formula  space group  method  remark  result
ZnPd2AuO6  #65  r²SCAN  -  3d orbital population per Zn atom (occupied states) 10; occupied Zn 3d band centre relative to E_F -5.94 eV; 4d orbital population per Pd atom (occupied states) 8.0; occupied Pd 4d band centre relative to E_F -4.39 eV; 5d orbital population per Au atom (occupied states) 8.7; occupied Au 5d band centre relative to E_F -5.72 eV
Ac3AsS5Cl2  #9  r2SCAN+rVV10  -  formation energy -2.16 eV per atom
Ti3FePd12  #123  r²SCAN  -  mean atomic volume 14.7 Å3/atom
LaTa4O12  #229  r²SCAN  -  L* 43; a* value 1; b* (CIELAB color) -4; chroma in the CIE L*a*b* colour space 4
ScInTeSe  R3m  r2SCAN+rVV10  -  energy above the convex hull 78 meV atom⁻¹; E_coh 4.17 eV per atom; density ρ 5.47 g/cm^3; energy of formation including the spin-orbit interaction -1.149 eV per atom
TiMnPd6  #123  r²SCAN  -  incompressibility 175 GPa
BaTaS3  Pnma  r²SCAN  -  formation energy -1.69 eV per atom
BiBS3O12  #15  r²SCAN  -  m_e* at 3° from c 2.2 mₑ; electron effective mass m* along a direction tilted 3° from the reciprocal axis a* 9.1 mₑ; effective electron mass in the b direction 40 mₑ
Ca2CuZn7  #115  r²SCAN  -  formation energy -0.22 eV per atom
Na4CoCr3O8  #12  HSE06  -  computed bandgap energy 3.30 eV
quadruple perovskite LaCu3Mn4O12  -  r2SCAN+U  metallic, and in good metals electrons carry most of the heat  Pugh's ratio B/G 2.02; longitudinal speed of sound 7.48 km s⁻¹; shear sound velocity 4.08 km s⁻¹; Debye velocity 4.56 km s⁻¹; characteristic Debye temperature Θ 634 K; κ_L,min 1.9 W/m-K
Ba3Pd2As2  #71  r2SCAN+rVV10  -  average QTAIM charge of Ba 1.25 e; average QTAIM charge of Pd -0.64 e; average QTAIM charge of As -1.24 e
Na3Tl3CoF8  #166  r2SCAN+U  -  magnetic moment on the cobalt atom 2.65 μB
BaSnSeS  #186  r2SCAN+rVV10  -  energy separation between the two highest valence bands 0.45 eV
CuMnCl5  #15  r2SCAN+U+rVV10  -  energy above the convex hull 58 meV atom⁻¹; density ρ 3.10 g/cm^3
Sr3SnTe4  #123  r2SCAN+rVV10  -  elastic shear modulus 23.0 GPa; Young modulus 57.6 GPa; Poisson's ratio ν 0.25; density ρ 5.16 g/cm^3; bulk modulus B 38.5 GPa; Ranganathan–Ostoja-Starzewski anisotropy index 1.6
TaMn4Zn  #216  r²SCAN  metallic, and in good metals electrons carry most of the heat  Pugh's ratio B/G 1.39; longitudinal speed of sound 5.00 km s⁻¹; shear sound velocity 3.03 km s⁻¹; Debye velocity 3.35 km s⁻¹; characteristic Debye temperature Θ 420 K; κ_L,min 1.1 W/m-K
Na3Sr3SbAs2  #189  r2SCAN+rVV10  -  hole effective mass in the ab plane 2.2 mₑ; m*_h,∥c 0.24 mₑ
SrYIn6  P4/mmm  r²SCAN  -  optical reflectivity R at 450 nm 72 %; optical reflectivity R at 550 nm 77 %; optical reflectivity R at 633 nm 77 %; optical reflectivity R at 650 nm 78 %
Cs3Cd2Br3Cl4  #71  r2SCAN with spin–orbit coupling  -  spin splitting of the valence band 0.00 meV; VB spin-splitting coefficient α 0.00 eV Å; SOC-induced conduction-band spin splitting 0.00 meV; SOC-induced spin-splitting parameter α (conduction band) 0.00 eV Å
SrMg3Pt2  C2/m  r²SCAN  -  bandwidth of hyperbolic dispersion 0.00 eV; average imaginary part of the interband relative permittivity (800–2500 nm) 43
Gd4CrOS6  #9  r²SCAN  -  mean atomic volume 20.0 Å3/atom
HfFe6Sn6  P6/mmm  r²SCAN  -  resistivity–mean free path product along the worst axis 91.0 ×10⁻¹⁶ Ω m²
silver lanthanum double tungstate (LaAgW2O8)  #12  r²SCAN  -  density ρ 7.43 g/cm^3